According to r2SCAN+rVV10, triclinic TcRbHCl₆ (space group P1) has a m*_h (6° off [011̄]) of 2.7 m_0, a m*_h (3° off [011]) of 6.6 m_0 and an effective mass of holes at 4° to the bc-plane normal of 31 m_0.
At the r2SCAN meta-GGA level, rhombohedral barium strontium vanadium oxide Ba₂SrV₂O₈ (space group R3̄m) shows a hole effective mass in the ab plane of 4.8 m_0 and a m*_h,∥c of 2.4 m_0.